DFT results

| formula | space group | case | method | remark | result |
|---|---|---|---|---|---|
| Ba2SrTaO6 | P21/c | F substituting for O (site 2 of 3), 1 in 24 | HSE | - | substitution energy -4.54 eV |
| Al2SbBi | I-42d | (110) surface, 8.8 Å film | sX-LDA | - | conduction band minimum below the vacuum level 4.06 eV |
| AlLa5Mg4 | P4/mmm, #123 | neutral antisite Mg on the Al sublattice, 40-atom cell, from the pure elements | optB88-vdW | doubtful: it includes the strain energy of another functional's geometry | defect formation energy 0.49 eV |
| L12 Pt3Ag | Pm-3m | Al substituting for Pt, 1 in 24 | GGA-PBEsol | - | density of electronic states g(E) within roughly 0.4 eV on either side of the Fermi level 0.838 states/eV per atom |
| Bi2O4Sr | C2/m, #12 | substitutional Mg impurity at the Bi site (site 2 of 2), 1 in 8 | MGGAC | - | M_tot per cell 1 Bohr magnetons; maximum spin magnetic moment on a single atom 0.716 Bohr magnetons |
| HfSn3S5Se3 | Cm | Br substituting for Se (site 2 of 3), 1 in 6 | HSE | - | calculated widest band gap in the vicinity of the Fermi level 1.052 eV; calculated occupied-unoccupied gap 0.000 eV |
| AlIn2Sr2 (001) surface | C2/m, #12 | 10.5 Å film | HSE | - | work function 2.95 eV |
| Sr2Cu2HfSe5 | C2/m | - | PET-OMat-S (machine-learned potential) | - | ΔH_f -1.25 eV atom⁻¹ |
| Al6Ba2CuPd | R-3m, #166 | - | WC | - | density of electronic states g(E) within roughly 0.4 eV on either side of the Fermi level 0.312 states/eV per atom |
| Ge3SiSn | Cm, #8 | neutral antisite Ge on the Si sublattice (site 2 of 2), 30-atom cell, from the pure elements | HSE | doubtful: it includes the strain energy of another functional's geometry | defect formation energy -0.12 eV |
| InGa3Se2S2 | P-3m1 | neutral Ga vacancy (next to 1 In and 3 S), 48-atom cell, from the pure elements | PET-OMat-S (machine-learned potential) | doubtful: it includes the strain energy of another functional's geometry | defect formation energy 2.12 eV |
| PdSbSr (11-20) surface | P-6m2, #187 | 11.3 Å film | GGA-PBEsol | - | density of electronic states g(E) within roughly 0.2 eV on either side of the Fermi level 0.592 states/eV per atom |
| LiNbO2 | P63/mmc, #194 | substitutional Ru impurity at the Li site, 1 in 8 | PBEsol+DMFT | - | maximum PM-phase persistent d-shell moment 0.833 Bohr magnetons; largest instantaneous d-shell magnetic moment 1.143 Bohr magnetons |
| As5GaIn4 | I-4, #82 | - | MACE-MPA-0 (machine-learned potential) | - | volume 28.5 Å³/atom |
| K2Li2SnTe4 | Fmm2 | - | r²SCAN | doubtful: it includes the strain energy of another functional's geometry | ΔH_f -0.95 eV atom⁻¹ |
| Hf2S8TaZr | C2/m, #12 | neutral antisite Zr on the Hf sublattice, 36-atom cell | r2SCAN+D3(BJ) | - | density of electronic states g(E) within roughly 0.4 eV on either side of the Fermi level 0.303 states/eV per atom |